We ran DFT-PBEsol on LuBiAl2O6 [#123] (remark: doubtful) and found that its hole mass (harmonic mean over directions) is 1.002 m_e.
We ran DFT-PBEsol on TlNa2Bi [Pmmn] (remark: doubtful: the gap is so narrow that the bands may be inverted) and found that its hole mass (harmonic mean over directions) is 0.280 m_e.
When Ba2MgSe2F2 [P-4m2] is calculated with DFT-PBEsol (remark: doubtful), the hole mass (harmonic mean over directions) is 1.033 m_e.
We ran DFT-HSE06 on Cd2TaN3 [C2/m] (+2.4% uniaxial strain along [100]) (remark: doubtful) and found that its hole mass (harmonic mean over directions) is 0.660 m_e.
When hexalithium uranate [#166] (+3% isotropic strain within the (0001) plane) is calculated with PBEsol+U+SOC, the hole mass (harmonic mean over directions) is 2.333 m_e, the energy relative to the unstrained cell is 11.29 meV/atom and the mean in-plane stress, positive in tension is 5.083 GPa.
When magnesium orthostannate [#12] is calculated with TPSS (remark: doubtful), the hole mass (harmonic mean over directions) is 2.917 m_e.
We ran rVV10 on C8H6Se2 [#14] (pressurized to 3 GPa) and found that its hole mass (harmonic mean over directions) is 1.646 m_e.
When C8H10N2 [#14] is calculated with r²SCAN+D3(BJ), the hole mass (harmonic mean over directions) is 1.645 m_e.
When C18H12N4 [#2] (pressurized to 0.5 GPa) is calculated with PBEsol+D3 (remark: doubtful), the hole mass (harmonic mean over directions) is 0.709 m_e.
When alpha-cristobalite-like carbon dioxide is calculated with WC, the hole mass (harmonic mean over directions) is 1.412 m_e.
When HgMg4Se2Te3 [R3m] (+1.6% uniaxial strain along [11-20], other dimensions held) is calculated with DFT-PBEsol, the hole mass (harmonic mean over directions) is 0.228 m_e, the energy relative to the unstrained cell is 1.489 meV/atom and the uniaxial stress, positive in tension is 0.980 GPa.
We ran r²SCAN+rVV10 on C4Cl3CoO4Ge [#146] (pressurized to 0.5 GPa) (remark: doubtful) and found that its hole mass (harmonic mean over directions) is 8.277 m_e.
We ran r²SCAN+rVV10+SOC on Ag3NbSe2Te2 [#42] (in the K3NbSe2Te2 lattice) and found that its hole mass (harmonic mean over directions) is 0.705 m_e.
When Mg4HgSe5 [#166] is calculated with DFT-r2SCAN, the hole mass (harmonic mean over directions) is 0.535 m_e and the median energy of the optical transitions is 5.437 eV.
When C10H8Br2Cl2N2Pd [#2] (pressurized to 0.5 GPa) is calculated with HSE06+D3(BJ) (remark: doubtful), the hole mass (harmonic mean over directions) is 2.534 m_e.
We ran DFT-r2SCAN on HfV2WO10 [#75] (remark: doubtful) and found that its hole mass (harmonic mean over directions) is 0.590 m_e.
We ran DFT-PBEsol on BeHgZn3Te5 [#44] and found that its hole mass (harmonic mean over directions) is 0.183 m_e, its shear modulus (Hill average) is 23.37 GPa, its Young's modulus (Hill average) is 60.73 GPa, its Poisson's ratio (Hill average) is 0.299 and its longitudinal speed of sound in a polycrystal is 3.629 km/s.
We ran r²SCAN+D3(BJ) on C2H4N2O2 [P21/c] (at 3 GPa) (remark: doubtful) and found that its hole mass (harmonic mean over directions) is 2.409 m_e.
We ran TM on K3Tl2AuO2Te [P-4m2] (remark: doubtful) and found that its hole mass (harmonic mean over directions) is 0.853 m_e.
We ran DFT-PBEsol on CsBe4As3 [#123] and found that its hole mass (harmonic mean over directions) is 0.245 m_e, its shear modulus (Hill average) is 36.65 GPa, its Young's modulus (Hill average) is 88.18 GPa, its elastic constant C11 is 132.6 GPa and its elastic constant C12 is 7.57 GPa.
We ran DFT-PBEsol on CaAl2Te4 [#97] (+3% isotropic strain within the (110) plane) and found that its hole mass (harmonic mean over directions) is 0.490 m_e, its energy relative to the unstrained cell is 11.27 meV/atom and its mean in-plane stress, positive in tension is 1.965 GPa.
We ran rVV10 on C3H4I2O2 [#14] (pressurized to 1.5 GPa) and found that its hole mass (harmonic mean over directions) is 1.578 m_e.
We ran DFT (LDA) on chlorogermane [#36] (-2% isotropic strain within the (001) plane) (remark: doubtful) and found that its hole mass (harmonic mean over directions) is 1.539 m_e.
When C6H8Cl2N2Pd [#13] (+1% isotropic strain within the (010) plane) is calculated with r²SCAN+rVV10 (remark: doubtful), the hole mass (harmonic mean over directions) is 1.159 m_e.